Computed values

| formula | space group | case | functional | remark | result |
|---|---|---|---|---|---|
| Cu2ZrS3 | P21/m | sheet, 3 layers | rVV10 | - | VBM depth below vacuum 5.48 eV |
| S6Sn5 | No. 12 | (010) face, 5.6 Å thick film | r2SCAN | - | surface energy σ 0.67 J/m^2 |
| Ag2CaS2 | No. 164 | (11-20) face, 10.3 Å thick film | WC | - | calculated minimum vertical band gap 0.862 eV |
| Nb5W2 | No. 139 | (100) face, 8.0 Å thick film | r2SCAN | - | density of states within about 0.2 eV of the Fermi energy 0.918 states/eV per atom |
| LaPdGeP | P4/nmm | - | HSE12s | - | calculated energy gap 0.00 eV |
| In3NSb2 | No. 119 | Sn atom occupying an In lattice site (Sn_{In}) (next to 4 Sb), 1 of 15 replaced | r2SCAN | - | density of states within about 0.4 eV of the Fermi energy 0.188 states/eV per atom |
| AlMg2Pd | No. 194 | (0001) face, 12.9 Å thick film | PET-MAD-S 1.6 (machine-learned potential) | - | surface energy σ 0.92 J/m^2 |
| S3Se4Sn4Te | No. 160 | neutral S monovacancy (V_{S}), 24-atom supercell, referenced to the pure elements | r2SCAN | - | formation energy E_f 1.56 eV |
| BCuS2 | No. 122 | Na atom occupying a Cu lattice site (Na_{Cu}), 1 of 10 replaced | LDA | doubtful: it includes the strain energy of another functional's geometry | substitution energy -0.47 eV |
| PtS2 | No. 166 | two-dimensional structure, layer count 3 | SCAN | - | electron affinity 4.66 eV |
| H6MnNaRb2 | No. 164 | (11-20) face, 11.9 Å thick film | rev-vdW-DF2 | - | electron work function 2.24 eV |
| Hg4SeS3 | Cm | - | LDA | doubtful: it includes the strain energy of another functional's geometry | ΔE_f -0.26 eV per atom |
| Ge4HfPd4Zr3 | No. 6 | - | PET-OMat-S+D3(BJ) (machine-learned potential) | - | polycrystalline transverse sound velocity 2.847 km/s; Debye temperature from elastic constants 369.7 K |
| Ga2NSc6 | No. 225 | - | PET-MAD-S 1.6 (machine-learned potential) | - | volume per atom 18.8 Å^3/atom |
| SrInAlGe2 | P3m1 | - | r2SCAN | - | density of states within about 0.4 eV of the Fermi energy 0.103 states/eV per atom |
| Al5AsNP3 | No. 44 | (100) face, 7.5 Å thick film | r2SCAN | - | VBM depth below vacuum 5.39 eV |